Calculated properties

DFT (r2SCAN) run on LaTaON2 (Imma) finished: atomic volume = 13.2 Å³/atom
DFT (r2SCAN) run on Mo4 Nb1 Zr1 (P4/mmm) finished: mass density = 9.27 g/cm³, energy relative to competing phases = 46 meV per atom, crystal binding energy relative to isolated atoms = 5.85 eV/atom, DOS(EF) = 0.52 per eV per atom
derived from a calculation of effective masses (r²SCAN on HSE06+D3's structure, without spin-orbit coupling) run on P2 Se6 Zn2 (R-3) finished: r2SCAN mean in-plane electron effective mass me* = 0.16 m_e
DFT-PBEsol run on CsRuPt3P2 (P4/nmm) finished: formation energy from the elements = -0.49 eV/atom
DFT (r2SCAN) run on GaGeP (P3m1) finished: net magnetization = 0.00 μ_B/atom
r²SCAN+rVV10 run on Ba1 F1 K1 N6 (I4/mcm) finished: net magnetization = 0.00 μ_B/atom
r²SCAN+rVV10 run on In3 Te4 (R-3m) finished: calculated energy gap = 0.00 eV
r²SCAN+rVV10 run on Nb9 Pd1 (R-3m) finished: atomic volume = 17.5 Å³/atom
DFT (r2SCAN) run on FeSi-type CoGe finished: majority-minus-minority spin polarisation of the current = 0.0 %, minimum plasma energy ħω_p over all directions = 0.95 eV, largest principal plasma frequency = 0.95 eV, electron mean free path–resistivity product λρ_0 = 85.5 10⁻¹⁶ Ω m², product of bulk resistivity and mean free path along the most favourable axis = 85.5 10⁻¹⁶ Ω m², highest ρλ among the transport axes = 85.5 10⁻¹⁶ Ω m²
DFT-PBE run on Ru2VGa (Cmcm) finished: formation energy from the elements = -0.43 eV/atom
DFT-PBEsol run on N1 Si1 Zr2 (P6_3/mmc) finished: formation energy from the elements = -1.29 eV/atom
DFT (r2SCAN) run on K2Pb2O3 (I213) finished: largest principal effective mass of holes = 0.34 m_e, energy separation to the next band at the valence band maximum = 1.57 eV, smallest vertical gap to the next band up among states near the conduction band edge = 0.00 eV, minimum splitting between the top two valence bands near the VBM = 1.42 eV, absolute CBM offset between spin channels = 0.00 eV, absolute VBM offset between spin channels = 0.00 eV